compound & system & method & remark & result \\
\hline
Sn(100)–single-layer GeSe interface & - & r2SCAN+rVV10 with HSE06 band edges & this method failed a lab check: a barrier's change between two contacts, against spectra & electron Schottky barrier 0.896 eV; hole Schottky barrier 0.974 eV \\
trigonal Ni2In3(10-10) grown on tetragonal BaAu2O4(110) & - & r2SCAN+rVV10 & - & shortest interatomic distance across the interface 2.07 Å; interfacial dipole shift -0.47 eV \\
Ca-terminated CaSnO3(010) (orthorhombic perovskite structure) with a NiAl(110) overlayer & - & r2SCAN+rVV10 with HSE06 band edges & - & electron Schottky barrier 0.24 eV \\
Pd substituting for Ni at the NiSi(001)/Si(001) interface & at a coverage of 1.12 × 10¹⁴ atoms cm⁻² & r2SCAN & an idealized interface; this method failed its lab check & change in n-type Schottky barrier height (doped − undoped) -0.01 eV \\